Computed values

Compound; Space group; Theory; Result
NiAlCrO4; P41; r²SCAN+U shifted to the HSE06 gap; "optical absorption edge at 1 μm⁻¹ (direct transitions only) 4.01 eV; calculated optical absorption onset relative to Eg 0.09 eV; optical absorption edge at 10 μm⁻¹ (direct transitions only) 4.34 eV; linear absorption coefficient (direct transitions, 589 nm) 0.00 per μm; ideal solar conversion efficiency of a 0.5 micron thick PV cell without phonon-assisted absorption 0.0 %"
C₁₆H₁₂FNO₂S; P1̄; r²SCAN+rVV10 shifted to the HSE06 gap; "principal refractive index at 589 nm approximately along b* 1.64; refractive index for 589 nm light polarised at an angle of 18° to the a-axis 1.87; refractive index at 589 nm at 28° to the c axis 2.04"
BaAuIn₂Al; I4mm; r2SCAN; "modulus of rigidity 30.0 GPa; Young's modulus (Y) 76.4 GPa; Poisson's ratio ν 0.27; density 7.53 g/cm³; bulk modulus 56.3 GPa; Ranganathan–Ostoja-Starzewski anisotropy index 0.37"
Rb₂NaNp₃S₈; Pc; r²SCAN+rVV10; "Vzz(Na) 0.47 ×10²¹ V/m²; asymmetry parameter η of the Na EFG tensor 0.16; magnitude of the Na quadrupole coupling constant 1.19 MHz; highest nuclear quadrupole resonance frequency of sodium 0.598 MHz"